DFT results

With HSE06, we obtain for YNiSi in P4/nmm an electronic DOS in a window of about ±0.2 eV centered on the Fermi energy of 0.550 states/eV per atom, a Hill shear modulus of 54.35 GPa, a Young's modulus E in the Hill approximation of 138.6 GPa, a c11 of 188.3 GPa, a c12 of 56.56 GPa and a c13 of 72.28 GPa.

Calculations on CsRbH₂I₄ in I422 with PET-MAD-S 1.6 (machine-learned potential) yield a formation energy from the elements of -1.01 eV/atom.